* La3Ag2Sn4 in C2/m: DFT (r2SCAN) 5d orbital population per La atom (occupied states) 2.1, barycentre of the filled part of the La 5d band referenced to the Fermi energy -2.04 eV, 4f orbital population per La atom (occupied states) 0.1, barycentre of the filled part of the La 4f band referenced to the Fermi energy -1.53 eV, 4d orbital population per Ag atom (occupied states) 9.8, barycentre of the filled part of the Ag 4d band referenced to the Fermi energy -5.28 eV
* CrRh3 in Pmmn, no. 59: DFT (r2SCAN) 3d orbital population per Cr atom (occupied states) 4.9, barycentre of the filled part of the Cr 3d band referenced to the Fermi energy -2.25 eV, 4d orbital population per Rh atom (occupied states) 8.2, barycentre of the filled part of the Rh 4d band referenced to the Fermi energy -3.18 eV
* AgScGeS3 in Pnma, no. 62: DFT (r2SCAN) 4d orbital population per Ag atom (occupied states) 9.8, mean energy of the filled silver 4d states measured from the valence band edge -3.69 eV, 3d orbital population per Sc atom (occupied states) 1.6, 4s orbital population per Ge atom (occupied states) 1.7, mean energy of the filled germanium 4s states measured from the valence band edge -7.38 eV, 4p orbital population per Ge atom (occupied states) 2.2
* Rb2NaCdF6 in Fm-3m, no. 225: DFT (r2SCAN) 4p orbital population per Rb atom (occupied states) 6.0, barycentre of the filled part of the Rb 4p band referenced to the Fermi energy -7.54 eV, 4d orbital population per Cd atom (occupied states) 9.7, barycentre of the filled part of the Cd 4d band referenced to the Fermi energy -5.80 eV, 2p orbital population per F atom (occupied states) 5.7, barycentre of the filled part of the F 2p band referenced to the Fermi energy -1.66 eV
* Pt2SnSb in Pmma: DFT (r2SCAN) 5d orbital population per Pt atom (occupied states) 9.0, barycentre of the filled part of the Pt 5d band referenced to the Fermi energy -3.93 eV, 5s orbital population per Sn atom (occupied states) 1.5, barycentre of the filled part of the Sn 5s band referenced to the Fermi energy -7.78 eV, 5p orbital population per Sn atom (occupied states) 2.5, barycentre of the filled part of the Sn 5p band referenced to the Fermi energy -3.90 eV
* MnFe2Se4 in C2/m, no. 12: DFT (r2SCAN) 3d orbital population per Mn atom (occupied states) 5.4, barycentre of the filled part of the Mn 3d band referenced to the Fermi energy -3.35 eV, 3d orbital population per Fe atom (occupied states) 6.3, barycentre of the filled part of the Fe 3d band referenced to the Fermi energy -4.11 eV, 4p orbital population per Se atom (occupied states) 4.7, barycentre of the filled part of the Se 4p band referenced to the Fermi energy -3.35 eV
* La5Al4 in C2/m, no. 12: DFT (r2SCAN) 5d orbital population per La atom (occupied states) 2.3, barycentre of the filled part of the La 5d band referenced to the Fermi energy -1.40 eV, 4f orbital population per La atom (occupied states) 0.1, barycentre of the filled part of the La 4f band referenced to the Fermi energy -0.90 eV, 3p orbital population per Al atom (occupied states) 2.1, barycentre of the filled part of the Al 3p band referenced to the Fermi energy -1.64 eV
* Cu15Au4Ge in P4/mmm, no. 123: DFT (r2SCAN) 4p orbital population per Ge atom (occupied states) 3.4, barycentre of the filled part of the Ge 4p band referenced to the Fermi energy -4.36 eV